{"compound": "freestanding (10-10)-oriented film of wurtzite AlN (P63mc, 6 cation layers thick)", "system": "3×2 cell with bare faces: 1 Lu substituted for Al, 92 Å² cell, dopant layer = 2nd cation layer from the surface", "method": "PBEsol on r2SCAN+rVV10 geometries", "remark": "the same calculation in r2SCAN+rVV10 missed its lab check", "segregation energy from the film's middle (negative if favorable) [eV per Lu]": -0.237}